First-principles data

We ran vdW-DF-cx on Ba$_{6}$Na$_{4}$Rb$_{2}$Sr$_{3}$Te$_{12}$ (R3) and found that its E$_{form}$ is -1.46 eV/atom.
We ran r2SCAN+U on AsCa$_{7}$Mn$_{8}$O$_{48}$Te$_{8}$ (P1) and found that its E$_{form}$ is -1.96 eV/atom.
When Ga$_{5}$La$_{3}$O$_{12}$ (P1) is calculated with r²SCAN, the E$_{form}$ is -2.65 eV/atom.
We ran r2SCAN+rVV10 on NiPd$_{3}$Se$_{4}$Te$_{4}$ (P3m1) and found that its E$_{form}$ is -0.32 eV/atom.
When AsCuK$_{2}$ (Cmcm) is calculated with HSE, the E$_{form}$ is -0.42 eV/atom.
We ran r²SCAN on Si$_{6}$C$_{6}$H$_{7}$ (Cc) and found that its E$_{form}$ is -0.20 eV/atom.
When GaPd$_{6}$Sb (P4/mmm) is calculated with r²SCAN, the E$_{form}$ is -0.44 eV/atom.
We ran r²SCAN on Er$_{3}$Se$_{2}$Si (Immm) and found that its E$_{form}$ is -1.72 eV/atom.